First-principles data

According to transition-state theory on HSE06-D3(BJ)//r2SCAN+rVV10, the reaction O-H* + Si2H6 → O-SiH3* + SiH4 (first ligand exchange) on amorphous SiO₂ with 4.1 OH/nm² (1.45 nm² surface cell) (remark: r2SCAN+rVV10 missed its lab check on barriers; one patch of a glass that a learned potential made) has a log10 k (s⁻¹) for barrier crossing from the adsorbed state, 300 °C of -4.6 and a log10 k (s⁻¹) for barrier crossing from the adsorbed state, 400 °C of -2.3.
According to transition-state theory on rev-vdW-DF2//r2SCAN+rVV10, the reaction AsH2C(CH3)3(g) → AsHC(CH3)3* + H* (dissociative adsorption) at the two atoms of one dimer (bare Ge and bare Ge) on clean Ge(001)-(2×1) (2.56 nm² surface cell) (remark: r2SCAN+rVV10 missed its lab check on barriers) has a log10 k (s⁻¹) for barrier crossing from the adsorbed state, 300 °C of 7.1, a log10 k (s⁻¹) for barrier crossing from the adsorbed state, 400 °C of 7.9 and a log10 k (s⁻¹) for barrier crossing from the adsorbed state, 500 °C of 8.5.
At the transition-state theory on HSE06-D3(BJ)//r2SCAN+rVV10 level, the reaction GeH2(g) + H* → GeH3* (insertion in a surface bond) at a surface Ge atom next to Ge on Si(001) surface with a 2×1 surface unit cell and H termination (2.36 nm² surface cell) (remark: not checked against measurements) shows a log10 k (s⁻¹) for barrier crossing from the adsorbed state, 400 °C of 11.6, a log10 k (s⁻¹) for barrier crossing from the adsorbed state, 600 °C of 12.0, a log10 k (s⁻¹) for barrier crossing from the adsorbed state, 800 °C of 12.2 and a log10 k (s⁻¹) for barrier crossing from the adsorbed state, 1000 °C of 12.3.
According to transition-state theory on r2SCAN+rVV10, the reaction N-H* + HfCl4 → N-HfCl3* + HCl (first ligand exchange) on AlN(10-10), with one NH2 on each top Al and one H on each top N (0.93 nm² cell) (remark: this method missed its lab check on barriers; other bonds change too; the products lie above the transition state) has a log10 k (s⁻¹) for barrier crossing from the adsorbed state, 100 °C of 1.5, a log10 k (s⁻¹) for barrier crossing from the adsorbed state, 200 °C of 3.8, a log10 k (s⁻¹) for barrier crossing from the adsorbed state, 300 °C of 5.2 and a log10 k (s⁻¹) for barrier crossing from the adsorbed state, 400 °C of 6.3.
According to transition-state theory on r2SCAN+rVV10, the reaction O-H* + MgCp2 → O-Mg(C5H5)* + CpH (first ligand exchange) on hydroxylated β-Ga2O3(010), with 5.8 terminal OH and 5.8 bridging OH per nm² (1.37 nm² cell) (remark: this method missed its lab check on barriers; a higher saddle may lie on the way; the products lie above the transition state) has a log10 k (s⁻¹) for barrier crossing from the adsorbed state, 100 °C of 10.7, a log10 k (s⁻¹) for barrier crossing from the adsorbed state, 200 °C of 11.1, a log10 k (s⁻¹) for barrier crossing from the adsorbed state, 300 °C of 11.3 and a log10 k (s⁻¹) for barrier crossing from the adsorbed state, 400 °C of 11.5.
At the transition-state theory on r2SCAN+rVV10 level, the etch step (*Si)2(*SiCl)SiCl + H2O(g) + H2O(g) → (*Si)2(*SiCl)Si(OH) + HCl(g) + H2O(g) (H2O replacing Cl, with a second H2O as the proton's relay) on Si(100)-(2×1), with one Cl on each dimer atom (1.18 nm² cell) (remark: this method missed its lab check on barriers; the products lie above the transition state) shows a log₁₀ of the surface reaction rate constant k (s⁻¹) from the adsorbed state at 25 °C of 10.8, a log₁₀ of the surface reaction rate constant k (s⁻¹) from the adsorbed state at 250 °C of 11.4 and a log₁₀ of the surface reaction rate constant k (s⁻¹) from the adsorbed state at 600 °C of 11.8.
At the transition-state theory on r2SCAN+rVV10 level, the etch step *RuBr + *Br → RuBr2(g) (the Ru is an adatom, and takes Br from the terrace) on Ru(0001) whose terrace holds 4.0 Br atoms per nm² (1.01 nm² surface cell) (remark: not checked against measurements; a higher saddle may lie on the way; the products lie above the transition state) shows a log10 k for crossing the barrier at 25 °C (k in s⁻¹) of 4.1, a log10 k for crossing the barrier at 250 °C (k in s⁻¹) of 7.6 and a log10 k for crossing the barrier at 600 °C (k in s⁻¹) of 9.5.
At the transition-state theory on r2SCAN+rVV10 level, the reaction O-H* + Hf(NMe2)4 → O-Hf(NMe2)3* + HNMe2 (first ligand exchange) on hydroxylated wurtzite ZnO(0001) surface with a bridging OH density of 5.6 nm⁻² (1.08 nm² surface cell) (remark: this method missed its lab check on barriers; the polar slab has an unscreened field) shows a log10 k (s⁻¹) for barrier crossing from the adsorbed state, 100 °C of 11.3, a log10 k (s⁻¹) for barrier crossing from the adsorbed state, 200 °C of 11.6, a log10 k (s⁻¹) for barrier crossing from the adsorbed state, 300 °C of 11.8 and a log10 k (s⁻¹) for barrier crossing from the adsorbed state, 400 °C of 11.9.
According to transition-state theory on rev-vdW-DF2//r2SCAN+rVV10, the etch step Br2(g) → Br (on 1 In and 1 Zn) + Br (on 1 O) (Br2 breaking its Br-Br bond) on clean a-InGaZnO₄ surface (1.16 nm² surface cell) (remark: not checked against measurements; a lower path may exist; one patch of a glass that a learned potential made) has a log10 of the rate constant of crossing the barrier in s⁻¹ (from an intermediate, 25 °C) of 6.8, a log10 of the rate constant of crossing the barrier in s⁻¹ (from an intermediate, 250 °C) of 9.2 and a log10 of the rate constant of crossing the barrier in s⁻¹ (from an intermediate, 600 °C) of 10.4.
According to transition-state theory on RPBE//r2SCAN+rVV10, the reaction O-H* + O-WF5* → (O)2WF4* + HF (later ligand exchange; following O-H* + WF6 → O-WF5* + HF; the grafted W is bonded to one O of the surface) on α-phase Al₂O₃(0001) surface after hydroxylation, with an areal density of bridging OH of 15.3 nm⁻² (1.37 nm² surface cell) (remark: r2SCAN+rVV10 missed its lab check on barriers) has a log10 k (k in s⁻¹) at 100 °C of -11.9, a log10 k (k in s⁻¹) at 200 °C of -7.0, a log10 k (k in s⁻¹) at 300 °C of -3.8 and a log10 k (k in s⁻¹) at 400 °C of -1.6.
At the transition-state theory on ωB97M-V//r2SCAN+rVV10 with a CCSD(T) cluster correction level, the reaction H* + H* → H2(g) (recombinative desorption) at neighbouring atoms of two dimers in one row (Si-H and Si-H) on hydrogen-covered silicon (001)-2×1 surface with a single subsurface carbon atom immediately under the reacting site (2.36 nm² surface cell) (remark: r2SCAN+rVV10 missed its lab check on barriers) shows a log10 k (k in s⁻¹) at 400 °C of -9.0, a log10 k (k in s⁻¹) at 600 °C of -3.8, a log10 k (k in s⁻¹) at 800 °C of -0.5 and a log10 k (k in s⁻¹) at 1000 °C of 1.7.
At the transition-state theory on ωB97M-V//r2SCAN+rVV10 level, the reaction N-H* + HfCp(NMe2)3 → N-Hf(C5H5)(NMe2)2* + HNMe2 (first ligand exchange) on β-Si₃N₄(0001), surface coverage 6.0 NH₂ nm⁻² and 6.0 NH nm⁻² (1.50 nm² surface cell) (remark: r2SCAN+rVV10 missed its lab check on barriers) shows a log10 k (s⁻¹) for barrier crossing from the adsorbed state, 100 °C of -2.3, a log10 k (s⁻¹) for barrier crossing from the adsorbed state, 200 °C of 0.8, a log10 k (s⁻¹) for barrier crossing from the adsorbed state, 300 °C of 2.9 and a log10 k (s⁻¹) for barrier crossing from the adsorbed state, 400 °C of 4.3.
According to transition-state theory on r2SCAN+rVV10, the etch step *Ti + *F → TiF(g) (the Ti is an adatom, and takes F from the terrace) on Ti(0001) whose terrace holds 0.8 F atoms per nm² (1.19 nm² surface cell) (remark: not checked against measurements; a higher saddle may lie on the way; r2SCAN+rVV10's magnetism here may be an artefact; the products lie above the transition state) has a log10 k for crossing the barrier at 25 °C (k in s⁻¹) of 6.1, a log10 k for crossing the barrier at 250 °C (k in s⁻¹) of 8.9 and a log10 k for crossing the barrier at 600 °C (k in s⁻¹) of 10.4.
According to transition-state theory on RPBE//r2SCAN+rVV10, the reaction Zn (adatom) + Al (top layer) → Zn (top layer) + Al (adatom) (an adatom's exchange into the top layer) on clean AlN(11-20) (1.07 nm² cell) (remark: not checked against measurements) has a log10 k (k in s⁻¹) at 1100 °C of 2.8, a log10 k (k in s⁻¹) at 1350 °C of 4.3 and a log10 k (k in s⁻¹) at 1600 °C of 5.5.
According to transition-state theory on r2SCAN+rVV10, the reaction ZnEt* → Zn* + Et* (further dissociation; following ZnEt2 → ZnEt* + Et*; the grafted Zn is bonded to three Ir of the surface) on bare Ir(111) (1.02 nm² cell) (remark: not checked against measurements) has a log10 k (k in s⁻¹) at 100 °C of 7.3, a log10 k (k in s⁻¹) at 200 °C of 8.1, a log10 k (k in s⁻¹) at 300 °C of 8.7 and a log10 k (k in s⁻¹) at 400 °C of 9.0.
At the transition-state theory on r2SCAN+rVV10 level, the reaction SiH2Cl2(g) → SiHCl2* + H* (dissociative adsorption) at the two atoms of one dimer (bare Si and bare Si) on clean Si(001)-2×1 with a single P atom immediately beneath the site (2.36 nm² surface cell) (remark: this method missed its lab check on barriers) shows a log10 k (s⁻¹) for barrier crossing from the adsorbed state, 800 °C of 11.0 and a log10 k (s⁻¹) for barrier crossing from the adsorbed state, 1000 °C of 11.1.
According to transition-state theory on RPBE//r2SCAN+rVV10, the reaction N2H4 → NH2* + NH2* (dissociative adsorption) on adsorbate-free Mo(110) (1.12 nm² surface cell) (remark: r2SCAN+rVV10 missed its lab check on barriers) has a log10 k (s⁻¹) for barrier crossing from the adsorbed state, 100 °C of 10.9, a log10 k (s⁻¹) for barrier crossing from the adsorbed state, 200 °C of 11.5, a log10 k (s⁻¹) for barrier crossing from the adsorbed state, 300 °C of 11.8 and a log10 k (s⁻¹) for barrier crossing from the adsorbed state, 400 °C of 12.1.
According to transition-state theory on ωB97M-V//r2SCAN+rVV10, the reaction Mg(C5H5)2(g) + H* → MgC5H5* + C5H6(g) (exchange with a surface group; the molecule's C atom bonds to the surface group's H atom, and the rest of the molecule stays on the surface) at a surface P atom on H-covered 2×2 In₀.₅Ga₀.₅P(001) surface (1 H/dimer, cell area 1.28 nm²) (remark: not checked against measurements; one random arrangement of the alloy; the products lie above the transition state) has a log10 k (s⁻¹) for barrier crossing from the adsorbed state, 400 °C of 5.2, a log10 k (s⁻¹) for barrier crossing from the adsorbed state, 550 °C of 6.6 and a log10 k (s⁻¹) for barrier crossing from the adsorbed state, 700 °C of 7.6.
At the transition-state theory on r2SCAN+rVV10 level, the etch step *NH2 + *NH → *N + NH3(g) (NH3 forming from NH2 and a neighbouring NH; once the site has reacted with 3 HCl) on bare GaN(10-10) (0.99 nm² cell) (remark: not checked against measurements; the initial surface may have a lower form; the products lie above the transition state) shows a log₁₀ k at 25 °C (barrier crossing, k in s⁻¹) of -38.4, a log₁₀ k at 250 °C (barrier crossing, k in s⁻¹) of -15.9 and a log₁₀ k at 600 °C (barrier crossing, k in s⁻¹) of -3.9.
At the transition-state theory on HSE06-D3(BJ)//r2SCAN+rVV10 level, the reaction O-H* + (O)2Hf(NMe2)2* → (O)3Hf(NMe2)* + HNMe2 (later ligand exchange; following O-H* + Hf(NMe2)4 → O-Hf(NMe2)3* + HNMe2 and then O-H* + O-Hf(NMe2)3* → (O)2Hf(NMe2)2* + HNMe2; the grafted Hf is bonded to four O of the surface) on monoclinic HfO₂(1̄11) with hydroxyl coverages of 2.3 OH/nm² (terminal) and 2.3 OH/nm² (bridging) (1.31 nm² surface cell) (remark: r2SCAN+rVV10 missed its lab check on barriers; may be largely strain; the products lie above the transition state) shows a base-10 logarithm of the rate constant (s⁻¹) at 100 °C, with the start of the path as the reference state of 3.6, a base-10 logarithm of the rate constant (s⁻¹) at 200 °C, with the start of the path as the reference state of 5.5, a base-10 logarithm of the rate constant (s⁻¹) at 300 °C, with the start of the path as the reference state of 6.7 and a base-10 logarithm of the rate constant (s⁻¹) at 400 °C, with the start of the path as the reference state of 7.5.
At the transition-state theory on r2SCAN+rVV10 level, the etch step *WCl + *Cl → WCl2(g) (the W is an adatom, and takes Cl from the terrace) on W(110) whose terrace holds 3.5 Cl atoms per nm² (1.13 nm² surface cell) (remark: not checked against measurements; the products lie above the transition state) shows a log10 k for crossing the barrier at 25 °C (k in s⁻¹) of 0.2, a log10 k for crossing the barrier at 250 °C (k in s⁻¹) of 5.6 and a log10 k for crossing the barrier at 600 °C (k in s⁻¹) of 8.4.
According to transition-state theory on RPBE//r2SCAN+rVV10, the etch step *RhCl2 + *Cl → RhCl3(g) (the Rh is an adatom, and takes Cl from the terrace) on Rh(111) whose terrace holds 6.0 Cl atoms per nm² (0.99 nm² surface cell) (remark: not checked against measurements; another form of the site takes a further ligand with no barrier; its electronic state is in doubt; r2SCAN+rVV10's magnetism here may be an artefact; the products lie above the transition state) has a log10 k for crossing the barrier at 25 °C (k in s⁻¹) of 8.5, a log10 k for crossing the barrier at 250 °C (k in s⁻¹) of 10.1 and a log10 k for crossing the barrier at 600 °C (k in s⁻¹) of 11.0.
At the transition-state theory on HSE06-D3(BJ)//r2SCAN+rVV10 level, the reaction O-H* + GaEt3 → O-GaEt2* + C2H6 (first ligand exchange) on OH-covered bixbyite In₂O₃(111), bridging OH site density 3.4 per nm² (1.78 nm² surface cell) (remark: r2SCAN+rVV10 missed its lab check on barriers) shows a log10 k (s⁻¹) for barrier crossing from the adsorbed state, 100 °C of 0.7, a log10 k (s⁻¹) for barrier crossing from the adsorbed state, 200 °C of 3.2, a log10 k (s⁻¹) for barrier crossing from the adsorbed state, 300 °C of 4.8 and a log10 k (s⁻¹) for barrier crossing from the adsorbed state, 400 °C of 5.9.